Simulation summary

Within LAK with a full core hole on r2SCAN geometries, an O atom (neighbours Ga at 1.81 Å (which has 4 O), Ga at 1.89 Å (4 O), Zn at 2.04 Å (4 O)) in underdense amorphous InGaZnO4 of density 4.75 g/cm³ (quenched structure 4, no defects, broadening of 1 eV, energy axis shifted so the ZnO peak matches experiment) (remark: not checked against measurements; a learned potential made the glass) is found to have a σ_peak of the O K-edge absorption (single peak) of 1.20 Mb.